Sc2IrCu in Fm-3m by r²SCAN -> elastic stiffness constant C44 62.51 GPa, isotropic Poisson ratio (VRH) 0.338, polycrystalline longitudinal sound velocity 4.836 km/s, shear sound speed (polycrystalline) 2.392 km/s, Debye temperature from elastic wave velocities 312.6 K
Zn2Al in Immm by PET-MAD-S 1.6 (machine-learned potential) -> bulk modulus B 68 GPa
CrTi4N4 in I4/m by r²SCAN -> net spin moment 0.1 Bohr magnetons per atom
AgAuS4 in P2/c, +1% biaxial strain in the (001) plane by MGGAC -> theoretical bandgap energy 0.9 eV
orthorhombic KCNS, +3% uniaxial strain along [100] by LDA (remark: doubtful) -> hole conductivity effective mass (directional harmonic mean) 1.380 m₀
In2CdCu2Se5 in Cm, -1.6% biaxial strain in the (001) plane by PBEsol -> elastic strain energy 2.682 meV/atom, ⟨σ_∥⟩ (tension positive) -1.092 GPa
LaBa2SbO6 in R-3, -0.5% biaxial strain in the (0001) plane by LDA -> m_e* 0.62 m₀
Zn3CuO4 in P-43m by PBEsol -> unit cell dimension a 4.545 Å, density 5.726 g cm⁻³, average nearest-neighbor distance ⟨d_NN⟩ 1.967 Å
Pb2CPNIBr in Pm by vdW-DF-C09 -> hole conductivity effective mass (directional harmonic mean) 0.755 m₀
Re4W2Ti in I4mm by PBEsol -> electronic DOS in a window of about ±0.2 eV centered on the Fermi energy 0.803 states/eV per atom
Si2S3Se in P-1, P-1 order with 0% unlike pairs by r2SCAN+D3(BJ) -> formation enthalpy -0.7 eV per atom
BaSP2O8 in C2/m by MACE-MPA-0 (machine-learned potential) -> formation enthalpy -2.0 eV per atom